Formula & Space group & Functional & Result \\
\hline
tetragonal ScZn2Ga & P4/mmm & r2SCAN & nearest neighbours (Sc–Ga) 2.83 Å; nearest neighbours (Zn–Zn) 2.83 Å \\
orthorhombic NaMnPaSe4 & Imma & r2SCAN+rVV10 & nearest neighbours (Mn–Se) 2.68 Å; nearest neighbours (Pa–Se) 2.72 Å; nearest neighbours (Na–Se) 2.75 Å \\
cubic Sr2NiHfO6 & Fm-3m & r2SCAN+U & nearest neighbours (Ni–O) 1.87 Å; nearest neighbours (Hf–O) 2.04 Å; nearest neighbours (Sr–O) 2.77 Å \\
monoclinic CeIn3Cl6 & P21/c & r2SCAN+U & nearest neighbours (Ce–Cl) 2.76 Å; nearest neighbours (In–Cl) 2.99 Å \\
CsHI & Immm & r2SCAN+rVV10 & nearest neighbours (H–H) 0.75 Å; nearest neighbours (H–I) 3.45 Å; nearest neighbours (Cs–H) 3.61 Å \\
Sc3Ir2Pd & P4/mmm & r2SCAN & nearest neighbours (Sc–Ir) 2.77 Å; nearest neighbours (Sc–Pd) 2.86 Å \\
tetragonal BaNi2InSn & P4/nmm & r2SCAN & nearest neighbours (Ni–Sn) 2.58 Å; nearest neighbours (Ni–In) 2.69 Å; nearest neighbours (Ba–Ni) 3.44 Å \\
Y3RhAg & C2/m & r2SCAN & nearest neighbours (Ag–Ag) 2.67 Å; nearest neighbours (Y–Rh) 2.83 Å \\